DFT-LDA run on inverse Heusler Mn2FeAl (F-43m) (remark: doubtful) finished: net spin moment = 0.30 μ_B/atom
r2SCAN meta-GGA run on cobalt digermanide (CoGe2) (Fm-3m, cubic), lattice parameters set to CoSi2 values finished: net spin moment = 0.00 μ_B/atom
PBEsol+U run on NdSF (Cmme, orthorhombic) finished: net spin moment = 0.00 μ_B/atom
DFT-LDA run on Sc5Co4Pt (P4/mmm, tetragonal) finished: net spin moment = 0.10 μ_B/atom